Simulation summary

Task: estimate the SevenNet-l3i5+D3(BJ) (machine-learned potential) result for ZrTh₃N₄I₄ (I4mm) (remark: doubtful: the cell and its end members may not have kept one structure).
Answer: energy of mixing ΔE_mix (reference states: ThNI and ZrNI, both in space group P4/nmm) -5.506 meV/atom